DFT results

Calculations on CdCl2-type MnCl2 with GGA-PBE yield an E_f of -1.11 eV/atom. In experiments on it, the formation enthalpy is -481.3 kJ/mol (scacchite, 298.15 K).
Calculations on 8H hexagonal perovskite LiBa4Ta3O12 with r2SCAN+D3 yield a static dielectric constant ε0 of 34.2. In experiments on LiBa4Ta3O12 (8H), the static permittivity is 28 (polycrystal, 298 K).